Simulation summary

CuI adsorbed on Al/Cu-terminated η2-CuAl(001) (axes b < c < a) by rev-vdW-DF2 -> shortest bond from adsorbate Cu to surface Cu 2.46 Å, shortest bond from adsorbate Cu to surface Al 2.48 Å, shortest bond from adsorbate I to surface Al 2.79 Å, Cu-I bond length within the adsorbate 2.51 Å